Calculated properties

GGA-PBEsol predicts that LiInSe2(010) surface (Pna21) (4.2 Å film) has an electron affinity χ of 3.91 eV.
GGA-PBEsol predicts that PbHfS3(010) surface (Pnma) (3.8 Å film) has an electron affinity χ of 4.34 eV.